Computed values

We ran DFT (LDA) on K4ZnAsP [R3m] and found that its electron band mass is 0.24 m_0.
When InAl2P2As [P63mc, #186] is calculated with DFT-HSE06, the electron band mass is 0.37 m_0.
We ran r2SCAN-L on Zn4Se3Te [I-42m] and found that its electron band mass is 0.12 m_0.
We ran GLLB-SC on Ca3Bi3As2PSe3 [Cm, #8] and found that its electron band mass is 0.64 m_0.
We ran DFT-r2SCAN on CsRb2Ag3BiSb [R3m] and found that its electron band mass is 0.32 m_0.
We ran DFT-r2SCAN on SrPb2Te2Se [C2, #5] and found that its electron band mass is 0.21 m_0.
We ran DFT-r2SCAN on AuGaSe2 [I-42m, #121] and found that its electron band mass is 0.47 m_0.
We ran DFT (LDA) on SrZrO3 [Pnma] and found that its electron band mass is 0.67 m_0.
When MgLa2SiO6 [I4/m, #87] is calculated with DFT-r2SCAN, the electron band mass is 0.59 m_0.
We ran DFT-PBEsol on La2Si2O7 [P43212, #96] (remark: doubtful: two programs disagree under PBEsol) and found that its electron band mass is 2.00 m_0.
We ran DFT (LDA) on a sheet of Sb2STe2 [R-3m] (1 layer) and found that its electron band mass is 0.09 m_0.
We ran DFT-PBEsol on Na2HgSnSe4 [I-4, #82] and found that its electron band mass is 0.19 m_0.